Computed values

Q: What does HSE06 give for a neutral Ir-on-Zr antisite in Zr3IrGa5 (space group P31m) (27-atom cell)?
A: The density of states within about 0.4 eV of the Fermi energy is 0.319 states/eV per atom.

Q: What does optPBE-vdW give for Ca2Pt4GaSi3 (space group C222)?
A: The density of states within about 0.4 eV of the Fermi energy is 0.489 states/eV per atom.

Q: What does PBEsol give for a neutral Pd vacancy in Ba3Pd2Ag7 (space group C2/m) (36-atom cell)?
A: The density of states within about 0.4 eV of the Fermi energy is 0.457 states/eV per atom.

Task: estimate the LDA result for VZrN2 (space group P3m1).
Answer: density of states within about 0.4 eV of the Fermi energy 0.618 states/eV per atom

Q: What does r2SCAN give for Zr7TaHg8 (space group C2/m) (far pair)?
A: The density of states within about 0.4 eV of the Fermi energy is 0.844 states/eV per atom.

Task: estimate the PBEsol result for Fe2P-type Pt2Ge (space group P-62m).
Answer: density of states within about 0.4 eV of the Fermi energy 0.263 states/eV per atom

Q: What does v2-sregTM give for FeUC2 (space group P4/nmm)?
A: The density of states within about 0.4 eV of the Fermi energy is 0.958 states/eV per atom.

Task: estimate the r2SCAN result for Pt incorporated on the Rh sublattice (site 1 of 3) in Co5Rh3Ru4 (space group P3m1) (16.7% Pt-doped).
Answer: density of states within about 0.4 eV of the Fermi energy 1.015 states/eV per atom, spin polarisation near the Fermi level -10.95 %, total spin moment per cell 20.87 μB and maximum site-projected spin moment 2.095 μB

Task: estimate the vdW-DF result for the (001) face of IrCa4 (space group I41/amd) (6.1 Å thick film).
Answer: density of states within about 0.4 eV of the Fermi energy 0.616 states/eV per atom

Q: What does PBEsol give for Zr incorporated on the Hf sublattice (7-fold site) in Sn3AgHf5 (space group P63/mcm) (substitution level 1/20)?
A: The density of states within about 0.4 eV of the Fermi energy is 0.687 states/eV per atom.

Task: estimate the PBEsol result for Au substituting for Zn in La4Ag3Zn (space group P4/mmm) (1 in 4).
Answer: density of states within about 0.4 eV of the Fermi energy 1.047 states/eV per atom

Q: What does r2SCAN give for In5AlAs6 (space group P-1)?
A: The density of states within about 0.4 eV of the Fermi energy is 0.472 states/eV per atom.